{"formula": "Sc2Rh4Zn2B", "sg": "I4/mmm", "xc": "MACE-MPA-0 (machine-learned potential)", "bulk modulus B0 [GPa]": 151}
{"formula": "Ca3Bi3As2PSeS2", "sg": "P1", "xc": "PBEsol", "bulk modulus B0 [GPa]": 57}
{"formula": "Sr4PbS5", "sg": "I4/mmm", "xc": "PET-MAD-S 1.6 (machine-learned potential)", "bulk modulus B0 [GPa]": 54}
{"formula": "SrPdSn", "sg": "P-62m", "xc": "PET-OMAD-S (machine-learned potential)", "bulk modulus B0 [GPa]": 64}
{"formula": "Ti3Nb2CN4", "sg": "C2/m", "xc": "SevenNet-l3i5 (machine-learned potential)", "bulk modulus B0 [GPa]": 278}
{"formula": "Ba2SnBiO6", "sg": "Fm-3m", "xc": "PBEsol", "bulk modulus B0 [GPa]": 133}
{"formula": "SrSn5Te6", "sg": "C2/m", "xc": "PBEsol", "bulk modulus B0 [GPa]": 44}
{"formula": "ordered Zn0.5Cd0.5SnSb2", "sg": "I-4", "xc": "PBEsol", "bulk modulus B0 [GPa]": 45}
{"formula": "RhPdGa", "sg": "I4mm", "xc": "PBEsol", "bulk modulus B0 [GPa]": 201}
{"formula": "BaMgAgGa", "sg": "R3m", "xc": "PET-OMat-S (machine-learned potential)", "bulk modulus B0 [GPa]": 34}
{"formula": "FeNi4", "sg": "C2/m", "xc": "PET-OMat-S (machine-learned potential)", "bulk modulus B0 [GPa]": 162}
{"formula": "Cs2K2CdAsP", "sg": "R3m", "xc": "r2SCAN", "bulk modulus B0 [GPa]": 15}